1. orthorhombic HfSi2 (Cmcm, #63), isolated 0.73 nm thick (001) slab, number of atomic layers: 4, T: 300 K, transport axis: [100]: RPBE on rescaled r2SCAN geometries (remark: not checked against measurements) ballistic conductance divided by width (Gb/W) 3.89 G₀/nm, ballistic electrical conductance divided by cross-section area 0.410 ×10¹⁵ S/m², ballistic G/A as a fraction of the bulk value 1.08, bulk-normalized conductivity (CRTA, same τ as bulk) 0.785
2. hexagonal MoP (P-6m2, #187), isolated 3.02 nm thick (0001) slab, 19 atomic planes, Mo termination on each side, ordered F adsorption on the top surface at 5.5 atoms nm⁻², [1-100] transport at 300 K: PBEsol + non-self-consistent spin-orbit coupling on rescaled r2SCAN geometries (remark: not checked against measurements) ballistic conductance divided by width (Gb/W) 22.8 G₀/nm, ballistic electrical conductance divided by cross-section area 0.589 ×10¹⁵ S/m², ballistic G/A as a fraction of the bulk value 0.951, bulk-normalized conductivity (CRTA, same τ as bulk) 0.609, fraction of the adsorbate-free film's ballistic conductance along the same lattice direction 0.947